PBEsol on HSE06 geometries gives an O–Si defect pair (OC–SiC) in 4H-carborundum (space group P63mc, hexagonal) (4H polytype, charge +1, spin 1/2, on the hexagonal site of C and the quasi-cubic site of C, about Cs symmetry, nucleus: Si with 4 Si at 2.15 to 2.20 Å, part of the defect, 3.12 Å from the atom with the most spin) (remark: this charge is never the stable one; the isotropic part lacks core polarization) an A_iso(²⁹Si) of 2.95 MHz and an axial spin-dipolar term b of the ²⁹Si A-tensor (A∥ = a_iso + 2b) of -0.66 MHz.